With LAK on r2SCAN geometries, we obtain for an O atom (bonded to 1 In and 2 Ga; 2.34 Å from the defect) at an O vacancy with one H 2.9 Å away (charge -1; as H on metal; the missing O was bonded to 1 In and 2 Ga; the metals nearest to the vacant site are Ga at 1.4 Å, Ga at 1.6 Å, In at 2.2 Å, Ga at 2.8 Å and Ga at 3.5 Å) in amorphous InGaZnO_x (In/Ga/Zn molar ratio 2/3/1) (remark: such values missed their lab check; a learned potential made the glass; metals trap two of the electrons, and in HSE06 such forms are almost never as stable as charge +1) a ¹⁷O quadrupole coupling constant (C_Q) of 5.74 MHz.